Simulation summary

hydrogen-passivated Si(100)-2×1 surface with a single H on every dimer atom, reacted SOCl2 (split into ClOS (on Si) and Cl (on Si)), adsorbed at an areal density of 0.85/nm² | r2SCAN on r2SCAN+rVV10 geometries (remark: other products may be lower) | shift of the vacuum level by the adsorbate (relative to the adsorbate-free surface) 0.38 eV
clean (0001)-oriented α-Al2O3 surface, intact adsorbed Zr(NMe2)4, adsorbed at an areal density of 0.73/nm² | r2SCAN on r2SCAN+rVV10 geometries | shift of the vacuum level by the adsorbate (relative to the adsorbate-free surface) -0.69 eV
a-In–Ga–Zn–O with cation ratio In:Ga:Zn = 1:1:2, Zn atom (bonded to 5 O; to 4 O without the defect; 1.87 Å from the defect) at an O vacancy (charge +2; the missing O was bonded to 2 Ga and 1 Zn; nearest metals Zn at 1.9 Å, Ga at 2.2 Å, Zn at 2.5 Å, Zn at 2.6 Å and Ga at 2.9 Å) | r²SCAN (remark: such values missed their lab check; a learned potential made the glass; includes a lasting rearrangement of the glass) | quadrupole coupling C_Q of ⁶⁷Zn 16.6 MHz | field-gradient asymmetry η 0.85
dinickel silicide (Pnma), Ni-site Ge (GeNi), 4c Ni position, closest atom Si at 2.32 Å | r²SCAN (remark: not checked against measurements) | formation energy relative to that of Ge's most stable site (extreme Ni-rich limit, where a native defect costs no energy) 3.43 eV | formation energy relative to that of Ge's most stable site (extreme Si-rich limit, where a native defect costs no energy) 0.08 eV | formation energy relative to that of Ge's most stable site (chemical potentials midway between their two extremes) 1.76 eV
β-phase Si3N4 (0001) surface with areal densities of 6.0 OH/nm² and 6.0 NH/nm², band of the antisymmetric Si-N stretch of NH bonded to two Si (one mode per cell), 1.5 nm² surface cell | PBEsol (remark: such values missed their lab check in r2SCAN+rVV10; less sure, as it couples to atoms that were held) | harmonic wavenumber 876 cm-1
CH3F adsorbed on fluorinated monoclinic HfO2(-111), with 18.3 F per nm², coverage 0.76 per nm², intact | ωB97M-V//r2SCAN+rVV10 (remark: not checked against measurements; the surface is metastable, as it has a lower form; a bond of the surface opens) | adsorption energy (negative if bound) -0.71 eV
missing oxygen atom in amorphous In-Ga-Zn oxide with In, Ga and Zn in the atomic ratio 4:1:1, model 4 (174 atoms/cell) | HISS (remark: a learned potential made the glass; not checked against measurements; the highest saddle's energy is only estimated; corrected for the glass's own relaxation) | long-range migration barrier from the deepest site (charge +2) 1.98 eV
boron nitride (P-6m2) | optB88-vdW//rev-vdW-DF2 (remark: not checked against measurements) | harmonic enthalpy of formation at 298 K (from α-boron and N2 gas at 1 bar) -1.347 eV/atom
monoclinic ZrO2 (P21/c), C on O's site next to interstitial H, charge +1, on the O site with 3 Zr at 2.05 to 2.16 Å, atom: Zr with 6 O at 2.08 to 2.23 Å and 1 C at 2.20 Å, 2.2 Å from the defect | r2SCAN ΔSCF (remark: such values missed their lab check, which had only other elements) | core-level Zr 3d binding-energy shift (relative to the perfect crystal) -0.62 eV | initial-state part of the Zr 3d shift (relative to the perfect crystal) -0.35 eV | final-state (screening) part of the Zr 3d shift (relative to the perfect crystal) -0.27 eV
amorphous Ga2O3, Ga atom (bonded to 4 O; 3.76 Å from the defect) at an O vacancy holding one H (charge +1; as H on metal; the missing O was bonded to 3 Ga; nearest metals Ga at 1.7 Å, Ga at 1.8 Å, Ga at 2.4 Å, Ga at 3.0 Å and Ga at 3.1 Å) | r²SCAN (remark: such values missed their lab check; a learned potential made the glass; includes a lasting rearrangement of the glass) | quadrupole coupling C_Q of ⁷¹Ga 18.5 MHz | field-gradient asymmetry η 0.37
gas-phase reaction SiMe2(NMe2)2 + HF → SiMe2F(NMe2) + HNMe2 | transition-state theory on ωB97M(2)//PBE0-D3(BJ) (remark: not checked against measurements; the barrier from the reactants' complex may be much higher) | log10 of the rate per molecule in s⁻¹ under 100 Pa of the co-reactant (200 °C) 0.8 | log10 of the rate per molecule in s⁻¹ under 100 Pa of the co-reactant (300 °C) 1.0 | log10 of the rate per molecule in s⁻¹ under 100 Pa of the co-reactant (400 °C) 1.2
the reaction BHN(C(CH3)(NCH(CH3)2))(CH(CH3)2)* → iPr-amd* + BH* on Cu(111), iPr-amd: N,N'-diisopropylacetamidinate | harmonic transition-state theory on r2SCAN+rVV10//rev-vdW-DF2 (remark: the same calculation in rev-vdW-DF2 missed its lab check on barriers) | log10 of the forward rate constant in s⁻¹ (200 °C) -0.7 | log10 of the forward rate constant in s⁻¹ (300 °C) 1.6 | log10 of the forward rate constant in s⁻¹ (400 °C) 3.3 | log10 of the backward rate constant in s⁻¹ (300 °C, per site at unit coverages) 8.6